Formula	Space group	Case	Method	Remark	Result
As on Si's site with added H near the HfO$_{2}$/SiO$_{2}$/Si$_{0.75}$Ge$_{0.25}$(001) interface, with Si$_{0.75}$Ge$_{0.25}$ strained to Si	-	distance into Si$_{0.75}$Ge$_{0.25}$ from interface 1: 3.1 Å (upper (001) face of Si$_{0.75}$Ge$_{0.25}$, SiO$_{2}$ overlayer)	HSE	one site in one model; a metastable level; the passivant doesn't stay bonded at the defect; this method missed its lab check	transition level above valence band of Si0.75Ge0.25 (+2/+1) 0.03 eV
the aqueous oxidation of the Si-C bond of Si(OH)2F-CH3 (a cluster model of a low-k organosilicate) by H2SO5	-	3 further explicit waters, etchant at 1 mol/L, its parts already together, multistep oxidation	ωB97M-V/SMD//B3LYP-D4	this method missed its lab check; the change with temperature is unreliable; probably too high, as this functional overestimates saddles with a long O-O bond	Gibbs energy barrier at 80 °C (largest rise from the reactants or any minimum reached first) 157.8 kJ/mol; log10 of the Eyring rate per bond in s⁻¹ (80 °C, 1 mol/L of preassociated etchant) -10.5; Gibbs energy barrier at 130 °C (largest rise from the reactants or any minimum reached first) 167.7 kJ/mol; log10 of the Eyring rate per bond in s⁻¹ (130 °C, 1 mol/L of preassociated etchant) -8.8
a vacancy of O at the head-to-tail 90° domain wall on (011) in polar orthorhombic (Pca21) HfO2	-	a twin that exchanges b and c, by the operation (a,c,b), charge 0, defect at (0.25, 0.75, 0.25) of the non-polar parent's cell, O site 3-fold in one domain and 4-fold in the other, one defect per 74 Å² of wall	LDA on r2SCAN+rVV10 geometries	not checked against measurements	size of its energy difference between the two domains 0.243 eV
additional Cl atom in a-Ta$_{4}$N	-	in one cell, at the highest saddle of the easiest endless path, with nearby atoms Ta 2.47, Ta 2.47, Ta 2.49, Ta 2.51, Ta 2.62, Ta 2.98 Å away	r²SCAN	a learned potential made the glass	Bader charge of Cl -0.98 e; rough partial volume of Cl 19.8 Å³; largest displacement of a host atom (one of Ta) 1.59 Å
(001) MgO/ZnO superlattice in the rock-salt structure	-	period: 1 + 1 cation planes, stress: zero, space group: P4/mmm	r2SCAN+rVV10	not checked against measurements	effective coordination number of Zn 6; largest displacement of Zn from its ideal site 0.00 Å; largest displacement of O from its ideal site 0.00 Å
β-Si3N4(0001) with 6.0 NH2 and 6.0 NH per nm²	-	etch step (*N)2(*NH)Si(OH) + HF(g) + H2O(g) → (*N)2SiF(OH)···*NH2 + H2O(g) (HF adding across the Si-N back bond (to *NH), with H2O as the proton's relay), 1.50 nm² cell	HSE06-D3(BJ)//r2SCAN+rVV10 with a CCSD(T) cluster correction	r2SCAN+rVV10 missed its lab check on barriers; a better way to the gas may need less; a proton is already shared or passed in the adsorbed state	overall barrier (largest rise from any state to a later one, desorption included) 1.87 eV
Ni_Ti in C49-TiSi$_{2}$(021) (Si termination, site depth 1.3 Å)	-	a < c < b, off-site Ni after relaxation	BEEF-vdW on rescaled rev-vdW-DF2 geometries	the same calculation in rev-vdW-DF2 missed its lab check on pure metals; the real surface would probably be partly covered by its own adatoms	substitution energy (Ni taken from ferromagnetic solid Ni, Ti returned to solid Ti) 1.84 eV; segregation energy (from the like site 4.5 Å deep, negative if this site is favored) -0.66 eV
orthorhombic (Pca2_1) ZrO$_{2}$(001) ferroelectric capacitor with Zr-terminated ZrB$_{2}$(0001) electrodes at zero bias	-	8 cation monolayers, single-domain state, abrupt contacts to AlB$_{2}$-type ZrB$_{2}$ strained onto the film, P defined relative to centrosymmetric cubic fluorite	LDA on r2SCAN+rVV10 geometries	not checked against measurements; the film became distorted at an interface	out-of-plane electric field in the film (negative if it opposes the polarization) -2.4 MV/cm
Ge(100)-(2×1) with the dangling bond of each dimer atom saturated by Cl	-	band of the Ge-Cl stretch of Cl bonded to Ge (8 modes per cell), A$_{cell}$ = 1.3 nm²	rev-vdW-DF2	-	harmonic wavenumber (intensity-weighted mean) 395 cm-1
α-cristobalite SiO$_{2}$(101) slab with single (Q3) silanols at a coverage of 4.9 nm⁻²	-	N atom (in C4H12NO3Si; bonded to 2 C and Si) of the adsorbed product of the step O-SiH2(NEt2)* + O3 → O-SiH2(NEtCHMe-OOOH)* (earlier: SiH2(NEt2)2 binds at O-H and loses NEt2 as HNEt2), adsorbed at an areal density of 0.61/nm²	PBEsol ΔSCF on r2SCAN+rVV10 geometries	not checked against measurements; the product may have lower forms	core-level N 1s binding-energy shift (relative to N bonded to 2 C and Si in gaseous SiH2(NEt2)2) 0.84 eV
tmeda adsorbed on Si-terminated NiSi2(111) precovered with 15.6 Ni per nm²	-	1.15 nm² cell, tmeda: tetramethylethylenediamine	optB88-vdW//rev-vdW-DF2	the same calculation in rev-vdW-DF2 missed its lab check on clean surfaces	adsorption energy (negative if bound) -2.30 eV; change in adsorption energy from the clean surface (positive if weaker) -0.71 eV
molybdenum hemicarbide	Pbcn, No. 60	interstitial Rh atom	r²SCAN	not checked against measurements	solution energy (against bulk Rh) 4.85 eV
Os	P63/mmc	Ru on Os's site at the I2 stacking fault on (0001)	r²SCAN	this method missed its lab check	change in the fault energy per 1% of sites (estimated for a dilute random solution) -2.2 mJ/m²
clean silver (111) surface	-	ordered monolayer of the carboxylic acid C12H22O2 (R-COOH → RCOO* + ½ H2, R = undec-10-enyl), surface density 5.56 molecules per nm², 2 in each cell	r2SCAN+rVV10 on rev-vdW-DF2 geometries	not checked against measurements	reaction energy per molecule (from the uncoated surface and the gas, negative if favourable) -1.38 eV; work function of the uncoated surface 4.53 eV
the gas-phase ligand exchange MoO2(acac)2 + BCl3 → MoO2(acac)Cl + BCl2OC(CH3)(CHC(CH3)(O))	-	acac: acetylacetonate	transition-state theory with Eckart tunneling on ωB97M-V//ωB97X-D3(BJ)	not checked against measurements; part of the path wasn't followed, so the barrier may be higher	log10 of the rate constant in cm³ molecule⁻¹ s⁻¹ (100 °C, high-pressure limit) -18.8; log10 of the rate constant in cm³ molecule⁻¹ s⁻¹ (200 °C, high-pressure limit) -18.1; log10 of the rate constant in cm³ molecule⁻¹ s⁻¹ (300 °C, high-pressure limit) -17.7; log10 of the rate constant in cm³ molecule⁻¹ s⁻¹ (400 °C, high-pressure limit) -17.3
AlSb (F-43m) with Si on 1.56% of the Al sites (2.7×10²⁰ cm⁻³)	-	periodic array of neutral dopants, at the undoped r2SCAN+rVV10 lattice, no spin-orbit coupling	r²SCAN	not checked against measurements	energy of the conduction valley at L relative to the band edge (undoped host) 0.229 eV; energy of the conduction valley at Γ relative to the band edge (undoped host) 0.626 eV